Within PBEsol, the (001) surface of Ag2Cu (space group Fmmm) (16.4 Å film) is found to have a surface energy σ of 1.1 J/m^2.